Calculated properties

DFT-HSE06 predicts that a N(O)-Sc(Hf) pair in HfZrO4 (hafnium zirconate) [Pc] (polar orthorhombic phase, Hf and Zr in alternate (001) planes, charge +1, spin 1/2, on the O site with 2 Hf and 1 Zr at a mean 2.11 Å, about C1 symmetry, nucleus: Sc with 6 O at 2.00 to 2.27 Å and 1 N at 2.08 Å, part of the defect, 2.08 Å from the atom with the most spin) (remark: transition-metal guests' couplings missed their lab check) has a ⁴⁵Sc hyperfine tensor eigenvalue closest to zero of -2.33 MHz, a principal ⁴⁵Sc hyperfine coupling constant (second largest in magnitude) of -10.9 MHz, a ⁴⁵Sc A-tensor principal component of largest magnitude of -12.8 MHz and a core-polarisation contribution to A_iso(⁴⁵Sc) of 0.43 MHz.